Compound, Space group, System, Theory, Remark, Result
HfZrCN, R3m, "(11-20) surface, 4.9 Å film", GGA-PBEsol, -, WF 3.43 eV
Co2Al, "P-3m1, #164", "V_{Al}⁰, 36-atom cell, Al-rich", SevenNet-0 (machine-learned potential), -, E_form 3.16 eV
Mo4S4SeTe3, "P3m1, #156", "V_{S}⁰ (site 1 of 4), 36-atom cell, from the pure elements", MACE-MPA-0 (machine-learned potential), doubtful: it includes the strain energy of another functional's geometry, E_form 2.59 eV
Al5GaN6, "P31m, #157", "Ga_{Al}⁰ (site 1 of 2), 36-atom cell", HSE06@PBE, -, computed width of the largest electronic gap close to E_F 5.029 eV; computed energy of the lowest unoccupied state relative to the highest occupied state 5.029 eV
HfTaSe4, C2/m, "sheet, 4 layers", PBE+D3(BJ), -, cleaving energy 0.57 J m-2
TaMoN, "P4/nmm, #129", -, r2SCAN meta-GGA, -, electronic density of states near the Fermi level (within about 0.4 eV) 0.259 states/eV per atom
Ga2PN, P-4m2, -, r2SCAN meta-GGA, doubtful: it includes the strain energy of another functional's geometry, "energy of mixing ΔE_mix (reference states: GaP and GaN, both in space group F-43m) 252.2 meV atom⁻¹"
AlGaN2(100) surface, "P-4m2, #115", 4.7 Å film, r2SCAN meta-GGA, -, VBM depth below vacuum 5.48 eV